Computed values

| Formula | Space group | Case | Method | Remark | Result |
|---|---|---|---|---|---|
| beta-Ga2O3 | C2/m | N on O's site next to interstitial H, charge +1, spin 1/2, on the O site with 3 Ga at a mean 1.87 Å, about C1 symmetry, nucleus: Ga with 5 O at 1.95 to 2.11 Å and 1 N at 1.96 Å, 1.96 Å from the atom with the most spin | HSE06 hybrid DFT | this charge is never the stable one | net unpaired spin inside the atomic Voronoi polyhedron -0.004 electrons; s-projected spin magnetization within the atom's PAW sphere -0.006 electrons; atomic p spin population ρ<sub>p</sub> (PAW sphere) -0.008 electrons; d contribution to the site's PAW-sphere spin magnetisation 0.003 electrons |
| baddeleyite-type HfO<sub>2</sub> | - | point defect W<sub>Hf</sub>, charge 0, spin 1, about C1 symmetry, nucleus: W with 7 O at 2.02 to 2.19 Å, part of the defect and with the most spin | HSE06 hybrid DFT | - | net unpaired spin inside the atomic Voronoi polyhedron 1.519 electrons; s-projected spin magnetization within the atom's PAW sphere 0.071 electrons; atomic p spin population ρ<sub>p</sub> (PAW sphere) 0.006 electrons; d contribution to the site's PAW-sphere spin magnetisation 1.443 electrons; atomic f spin population ρ<sub>f</sub> (PAW sphere) 0.001 electrons |
| baddeleyite (ZrO<sub>2</sub>) | - | H<sub>i</sub>–N<sub>O</sub>, charge +1, spin 1/2, on the O site with 3 Zr at a mean 2.09 Å, about C1 symmetry, nucleus: Zr with 6 O at 2.10 to 2.22 Å, 1 N at 2.22 Å and 1 H at 2.38 Å, 2.22 Å from the atom with the most spin | PBEsol on HSE06 geometries | this charge is never the stable one | net unpaired spin inside the atomic Voronoi polyhedron -0.002 electrons |
| β-Si<sub>3</sub>N<sub>4</sub> | - | point defect V<sub>Si</sub>, charge 0, spin 1, about Cs symmetry, nucleus: Si with 4 N at 1.71 to 1.74 Å, 1.71 Å from the atom with the most spin, mean of 2 alike | r2SCAN on HSE06 geometries | - | net unpaired spin inside the atomic Voronoi polyhedron 0.001 electrons |
| low quartz (SiO<sub>2</sub>) | - | O<sub>i</sub>–H<sub>i</sub>, charge 0, spin 1/2, about C1 symmetry, nucleus: Si with 4 O at 1.59 to 1.63 Å, 3.14 Å from the atom with the most spin | DD-PBE0 on HSE06 geometries | - | net unpaired spin inside the atomic Voronoi polyhedron 0.000 electrons |
| monoclinic ordered Hf<sub>0.5</sub>Zr<sub>0.5</sub>O<sub>2</sub> | Pc | point defect Cu<sub>Hf</sub>, polar orthorhombic phase, Hf and Zr in alternate (001) planes, charge -1, spin 1, about C1 symmetry, nucleus: Zr with 7 O at 2.04 to 2.28 Å, 3.5 Å from the atom with the most spin | PBEsol on HSE06 geometries | - | net unpaired spin inside the atomic Voronoi polyhedron 0.006 electrons |
| HfSiO4 | I41/amd | Ge on Hf's site, charge -1, spin 1/2, about C2v symmetry, nucleus: Hf with 8 O at 2.10 to 2.26 Å, 6.59 Å from the atom with the most spin, mean of 4 alike | HSE06 hybrid DFT | this charge is never the stable one | net unpaired spin inside the atomic Voronoi polyhedron 0.001 electrons; d contribution to the site's PAW-sphere spin magnetisation 0.001 electrons |
| Si | - | V<sub>Si</sub>–In<sub>Si</sub>, charge -1, spin 1, about D3d symmetry, nucleus: In with 6 Si at 2.83 to 2.85 Å, part of the defect, 2.83 Å from the atom with the most spin | PBEsol on HSE06 geometries | - | net unpaired spin inside the atomic Voronoi polyhedron 0.023 electrons |
| rutile SnO<sub>2</sub> | - | point defect N<sub>O</sub>, charge +3, spin 1, about C1 symmetry, nucleus: Sn with 5 O at 1.97 to 2.07 Å, 2.56 Å from the atom with the most spin | DD-PBE0 on HSE06 geometries | this charge is never the stable one | net unpaired spin inside the atomic Voronoi polyhedron 0.009 electrons |
| orthorhombic Si<sub>2</sub>N<sub>2</sub>O | Cmc2<sub>1</sub> | V<sub>N</sub>–F<sub>O</sub>, charge +1, spin 1/2, about C1 symmetry, nucleus: Si with 1 O at 1.62 Å and 3 N at 1.71 to 1.72 Å, 2.92 Å from the atom with the most spin | DD-PBE0 on HSE06 geometries | this charge is never the stable one | net unpaired spin inside the atomic Voronoi polyhedron 0.008 electrons |
| zinc-blende SiGe | F-43m | interstitial F, an ordered alloy, charge 0, spin 1/2, about Cs symmetry, nucleus: Si with 4 Ge at 2.38 to 2.40 Å, 5.51 Å from the atom with the most spin, mean of 2 alike | r2SCAN on HSE06 geometries | this charge is never the stable one | net unpaired spin inside the atomic Voronoi polyhedron 0.025 electrons |
| 4H-SiC | - | N<sub>i</sub>–N<sub>C</sub>, 4H polytype, charge +1, spin 1/2, on the quasi-cubic site of C, about Cs symmetry, nucleus: C with 4 Si at 1.85 to 1.89 Å, 2.77 Å from the atom with the most spin, mean of 2 alike | r2SCAN on HSE06 geometries | - | net unpaired spin inside the atomic Voronoi polyhedron 0.025 electrons |